## the (32-52) twin boundary in WC-type TaN
r2SCAN results
r_min(N–N): 2.65 Å
smallest N-Ta interatomic separation: 2.01 Å
r_min(Ta–Ta): 2.83 Å